[PBEsol+D3(BJ)] MgBr2 in Cmcm, on the lattice of MgCl2: calculated band gap Eg = 2.91 eV [measured: unstrained MgBr2 (P-3m1): band gap = 8.2 eV]
[PBEsol] Co2NiCu2 in R3m: calculated band gap Eg = 0.00 eV
[PBE] ordered Sn0.0625Si0.25Ge0.6875 in Pm, +2% biaxial strain in the (010) plane: calculated band gap Eg = 0.00 eV
[LDA] SnGe7C4 in Cm: calculated band gap Eg = 0.00 eV